According to r2SCAN+rVV10, Tb3YS6 (R-3) has a formation energy per atom of -2.39 eV per atom.
According to r2SCAN+rVV10, Ba4TiSb4 (P42/nmc) has a formation energy per atom of -1.15 eV per atom.